Simulation summary

* LuNbO3 (lutetium niobium oxide) (space group Ima2): r2SCAN magnetization M 0.00 μ_B/atom
* Pt-Hg compound PtHg (space group P6/mmm), (0001)-oriented surface: RPBE (remark: on the Pt3Hg side of (0001), next to Hg and Pt) RPBE dissociative adsorption energy of O2 (adjacent fragments) 0.50 eV
* BaBiSnF7 (space group P212121): r2SCAN+rVV10 cell volume per atom 16.0 A^3/atom
* Cu3GeO5 (space group Pmma): r2SCAN maximum local magnetic moment 0.62 Bohr magnetons, J_s 0.00 T, energy gain of the FM state over the most stable alternative spin configuration -32 meV per magnetic atom
* TiTaMn6 (space group Fm-3m): r2SCAN cell volume per atom 14.5 A^3/atom
* InAlSnO4 (indium aluminum tin oxide) (space group C2/m): r2SCAN+rVV10 density 5.52 g/cm^3, E_compound − E_competing phases 69 meV/atom, E_coh per atom 5.27 eV/atom
* Ba2Fe3PdAs4 (barium iron palladium arsenide) (space group Ibam), double counting: fixed, bands: r2scan, kelvin: 600: r2SCAN+DMFT at 600 K with a fixed double counting DMFT magnetic-ion character of the band-edge states (lesser of the two edge values, 0 if there is no gap or a broad band defines it) 0.00 %
* CsSeO2F (space group Pnma): r2SCAN elastic shear modulus 12 GPa, Young's modulus 30 GPa